We ran PBEsol on rhombohedral AlInGa2S6 (R3, No. 146) (remark: doubtful) and found that its mean distance to the nearest neighbour is 2.412 Å. We ran PW91 on the (001) facet of rock-salt nickel monohydride (9.3 Å film) (remark: doubtful: it includes the strain energy of another functional's geometry) and found that its surface energy is 1.22 J/m2. When Sn substituting for Ga in GaBAs2 (R3m) (1 in 7) is calculated with PET-OMAD-S+D3(BJ) (machine-learned potential), the substitution energy is 1.14 eV. We ran PBEsol on the La_Zr defect (site 2 of 2) in orthorhombic HfZr3O8 (Amm2, No. 38) (1 in 6) and found that its lattice constant a is 3.656 Å, its lattice constant b is 7.263 Å, its lattice constant c is 10.46 Å, its mean distance from the doped site to its 4 nearest neighbours is 2.392 Å and its change in volume per atom is 4.995 %.